Calculated properties

formula & space group & system & theory & remark & result \\
\hline
NbSi$_4$C$_5$ & #156 & Ta$_{\mathrm{Nb}}$, 1 of 7 replaced & GAM & - & DOS within ~0.4 eV of E$_F$ 0.221 states/eV per atom \\
InMnV$_6$ & #200 & Zn$_{\mathrm{Mn}}$, 1 of 4 replaced & HISS & - & DOS within ~0.4 eV of E$_F$ 0.614 states/eV per atom \\
InAu$_{14}$Pd & #38 & V$_{\mathrm{Au}}^{×}$ (site 2 of 7), 32-atom host supercell & HSE12s & - & DOS within ~0.4 eV of E$_F$ 0.218 states/eV per atom \\
La2Rh3Ge & P63/mmc & - & r²SCAN+SOC & - & DOS within ~0.4 eV of E$_F$ 0.640 states/eV per atom \\
Mo$_5$V$_3$N$_8$ & #164 & - & HSE06 hybrid DFT & - & DOS within ~0.4 eV of E$_F$ 0.373 states/eV per atom \\
Ni$_3$Pt$_2$B$_2$ & #12 & V$_{\mathrm{B}}^{×}$, 35-atom host supercell & r2SCAN meta-GGA & - & DOS within ~0.4 eV of E$_F$ 0.702 states/eV per atom \\
Ti$_2$ScBa$_3$O$_9$ & #164 & V$_{\mathrm{Ba}}^{×}$ (site 1 of 2), 30-atom host supercell & r2SCAN meta-GGA & doubtful & DOS within ~0.4 eV of E$_F$ 0.307 states/eV per atom; spin polarisation near the Fermi level 15.44 %; total spin moment m$_s$ of the cell 2.006 μB; largest local spin magnetic moment μ$_{spin}$ 0.816 μB \\
NiNb$_2$ & #140 & Zr$_{\mathrm{Nb}}$, 1 of 16 replaced & HSE06 hybrid DFT & - & DOS within ~0.4 eV of E$_F$ 0.790 states/eV per atom \\
LaRh3Ga2 & P6/mmm & Hg substituting for Ga, 5.56% Hg & r²SCAN+SOC & doubtful & DOS within ~0.4 eV of E$_F$ 0.470 states/eV per atom \\
TiHfAsP & #187 & Sc$_{\mathrm{Hf}}$, 1 of 8 replaced & GGA-PBEsol & - & DOS within ~0.4 eV of E$_F$ 0.353 states/eV per atom \\
Sc2Se & P63/mmc & - & HISS & - & DOS within ~0.4 eV of E$_F$ 0.976 states/eV per atom \\
V$_2$FeBaNa$_2$O$_8$ & #164 & - & r2SCAN meta-GGA & - & DOS within ~0.4 eV of E$_F$ 0.192 states/eV per atom; spin polarisation near the Fermi level -99.96 %; largest local spin magnetic moment μ$_{spin}$ 3.732 μB \\
GaRh$_3$La$_2$Si$_4$ & #115 & V$_{\mathrm{Rh}}^{×}$ (5-fold site), 30-atom host supercell & HSE06 hybrid DFT & - & DOS within ~0.4 eV of E$_F$ 0.372 states/eV per atom \\
Hf12TiAl3 & P4/mmm & Cd substituting for Al (site 1 of 2), 1 in 6 & BEEF-vdW & - & DOS within ~0.4 eV of E$_F$ 1.012 states/eV per atom \\
ZnLaC & #12 & - & GGA-PBEsol & - & DOS within ~0.4 eV of E$_F$ 0.686 states/eV per atom \\
C15 TiCo2 & Fd-3m & Ir substituting for Co, 1 in 16 & r2SCAN meta-GGA & - & DOS within ~0.4 eV of E$_F$ 1.324 states/eV per atom \\